Simulation summary

crystal & space group & method & N(E) within ~0.2 eV of EF [states/eV per atom] & avg. Fermi velocity vF [10⁵ m/s] \\
\hline
TaSn & I4/mmm & LDA & 0.795 & 3.902 \\